DFT results

## SnGe2SSe5 [Cm]
r2SCAN+D3(BJ) results
remark: doubtful
hole mass (harmonic mean over directions): 0.409 m_e

## Se1 Si1 [No. 36], sheet, 3 monolayers
r2SCAN+D4 results
hole mass (harmonic mean over directions): 1.054 m_e

## ordered RbTe0.5Se0.5S2 [No. 1]
HSE06 results
remark: doubtful
hole mass (harmonic mean over directions): 1.621 m_e

## Mg1 P1 Se3 [No. 148], sheet, 1 monolayer
MVS results
hole mass (harmonic mean over directions): 0.573 m_e

## ordered CuI2Br0.5Cl0.5 [No. 6]
LDA results
hole mass (harmonic mean over directions): 0.897 m_e
shear modulus (Hill average): 12.11 GPa
Young's modulus (Hill average): 32.02 GPa
highest zone-centre vibration of the computed cell: 236.5 cm⁻¹
energy of mixing from CuI2Br and CuI2Cl in the P21/m structure: 2.153 meV/atom
Poisson's ratio (Hill average): 0.322

## Bi1 Cu2 K4 Sb1 [No. 38]
r2SCAN results
remark: doubtful
hole mass (harmonic mean over directions): 0.660 m_e

## ordered Sn0.5Ge0.5S0.5Te0.5 [No. 6]
rev-vdW-DF2 results
hole mass (harmonic mean over directions): 0.228 m_e

## F2 Mn1 O6 S2 [No. 147]
HISS results
hole mass (harmonic mean over directions): 3.982 m_e
largest spin moment on one atom: 4.498 μB

## Cs1 K1 O1 [No. 12]
r2SCAN results
remark: doubtful: it relaxed to a cell whose proportions differ from the given one's by over 8%
hole mass (harmonic mean over directions): 4.283 m_e
shear modulus (Hill average): 4.49 GPa
Young's modulus (Hill average): 11.37 GPa
Poisson's ratio (Hill average): 0.268
longitudinal speed of sound in a polycrystal: 2.021 km/s

## Al2 Ga1 In3 P6 [No. 21]
MS0 results
hole mass (harmonic mean over directions): 0.271 m_e

## ordered In0.6Al0.4P0.8As0.2 [No. 44]
r2SCAN+SOC results
hole mass (harmonic mean over directions): 0.252 m_e

## O8 Pb2 Ti3 [No. 12]
r2SCAN results
hole mass (harmonic mean over directions): 0.664 m_e

## ordered Na0.5Li0.5O [No. 194]
r2SCAN+D4 results
hole mass (harmonic mean over directions): 1.587 m_e

## Cl4 Cu1 Li3 [No. 160]
r2SCAN results
hole mass (harmonic mean over directions): 1.714 m_e

## Ge1 Ir1 Se1 [No. 4]
OFR2 results
remark: doubtful
hole mass (harmonic mean over directions): 0.683 m_e

## Hg1 O3 V1 [No. 2]
rVV10 results
remark: doubtful
hole mass (harmonic mean over directions): 0.950 m_e

## Pt1 S2 Se2 Sn1 [No. 12]
r2SCAN+D3(BJ) results
hole mass (harmonic mean over directions): 0.497 m_e
median energy of the optical transitions: 3.405 eV

## S4 Sn1 Te1 [No. 31], sheet, 1 monolayer
LDA results
hole mass (harmonic mean over directions): 0.495 m_e

## Br1 Cl3 Ta1 [No. 12]
LDA results
remark: doubtful: it relaxed to a cell whose proportions differ from the given one's by over 8%
hole mass (harmonic mean over directions): 6.872 m_e
shear modulus (Hill average): 14.16 GPa
Young's modulus (Hill average): 37.25 GPa
highest zone-centre vibration of the computed cell: 378.5 cm⁻¹
Poisson's ratio (Hill average): 0.316

## Bi1 Ga2 O6 Sb1 [No. 8]
HLE17 results
hole mass (harmonic mean over directions): 1.714 m_e

## Bi1 Na3 Sb2 Sr3 [No. 189]
r2SCAN+D4 results
hole mass (harmonic mean over directions): 0.308 m_e

## MgZrRhIn [F-43m]
LDA+SOC results
hole mass (harmonic mean over directions): 0.805 m_e
shear modulus (Hill average): 51.20 GPa
Young's modulus (Hill average): 136.6 GPa
elastic constant C11: 165.1 GPa
elastic constant C12: 122.4 GPa

## H8 Se1 Sr8 Te3 [No. 12]
BEEF-vdW results
remark: doubtful
hole mass (harmonic mean over directions): 0.694 m_e

## Sn3Si3N8 [Pm]
PBEsol results
remark: doubtful
hole mass (harmonic mean over directions): 2.106 m_e

## Ba3SrN2FBr [Pm]
PBEsol results
remark: doubtful
hole mass (harmonic mean over directions): 4.266 m_e

## As2O3 [C2]
rVV10 results
hole mass (harmonic mean over directions): 1.540 m_e

## Cd2HgZn3Te6 [P31m]
WC results
hole mass (harmonic mean over directions): 0.139 m_e

## Al1 As1 B2 P2 [No. 5]
r2SCAN results
hole mass (harmonic mean over directions): 0.265 m_e

## ordered As2S1.5Te1.5 [No. 8], sheet, 2 monolayers
r2SCAN+D3(BJ) results
remark: doubtful: the gap is so narrow that the bands may be inverted
hole mass (harmonic mean over directions): 0.392 m_e

## Cu2 Mg1 Se3 Si1 Te1 [No. 8]
r2SCAN+SOC results
hole mass (harmonic mean over directions): 0.369 m_e

## Hf1 O2 [No. 60]
r2SCAN results
remark: doubtful
hole mass (harmonic mean over directions): 2.764 m_e

## ordered Cs2Te0.5Se2.5 [No. 8]
r2SCAN results
hole mass (harmonic mean over directions): 2.198 m_e
energy of mixing from Cs2Te3 and Cs2Se3 in the Cmc21 structure: -26.52 meV/atom